Calculated properties

formula & symmetry & system & functional & remark & result & measured \\
\hline
In2NiCu2Ag3 & No. 160 & - & DFT (LDA) & - & volume 15.2 Å³/atom & - \\
LiNbO3-type TiZnO3 & No. 161 & +3.6% axial strain in the [0001] direction & hybrid DFT (HSE06) & - & lattice constant a 5.049 Å; lattice constant c 14.23 Å; density 5.114 g/cm³; mean distance to the nearest neighbour 1.883 Å; shortest distance from Zn to its first shell of neighbours 2.036 Å; longest distance from Zn to its first shell of neighbours 2.238 Å & unstrained TiZnO3 (LiNbO3 type, R3c): a = 5.095, c = 13.718 Å; unstrained TiZnO3 (R-3): density 5.16 g/cm³ \\
AgScSeS & R3m & - & DFT (r2SCAN) & - & hole mass (harmonic mean over directions) 0.325 m_e & - \\
CrSi & P213 & +3% biaxial strain in the (110) plane & PET-OMat-S (machine-learned potential) & - & energy relative to the unstrained cell 23.14 meV/atom; mean in-plane stress, positive in tension 9.719 GPa & - \\
Sc2SeTe2 & R3m & +2.4% biaxial strain in the (0001) plane & rev-vdW-DF2 & - & mean electron mass 0.58 m_e & - \\
MnFe3B4 & C2/m & - & hybrid DFT (HSE06) & - & theoretical band gap 0.00 eV & - \\
ordered Sn0.5Si2.5N4 & No. 6 & - & hybrid DFT (HSE06) & - & theoretical smallest direct gap 4.832 eV; median energy of the optical transitions 11.14 eV & - \\
Sn4Ni & No. 152 & - & optB88-vdW & - & density of states within about 0.4 eV of the Fermi level 0.446 states/eV per atom & - \\
HfZnY2O6 & No. 12 & - & SevenNet-l3i5+D3(BJ) (machine-learned potential) & - & shear modulus (Hill average) 25.30 GPa; Young's modulus (Hill average) 71.41 GPa; Poisson's ratio (Hill average) 0.411; longitudinal speed of sound in a polycrystal 4.968 km/s; transverse speed of sound in a polycrystal 1.931 km/s; elastic Debye temperature 279.6 K & - \\
La2YScO6 & P21/c & +1.6% biaxial strain in the (001) plane & hybrid DFT (HSE06) & - & theoretical band gap 6.01 eV & - \\
CuPt2Zr & No. 139 & - & EAM (force field) & doubtful: it relaxed to a cell whose proportions differ from the given one's by over 8% & shear modulus (Hill average) 31.32 GPa; Young's modulus (Hill average) 88.31 GPa; elastic constant C11 198.2 GPa; elastic constant C12 180.7 GPa; elastic constant C13 144.9 GPa; elastic constant C33 167.3 GPa & - \\
InSeCl7 & No. 1 & - & r2SCAN0 & - & theoretical band gap 5.22 eV & - \\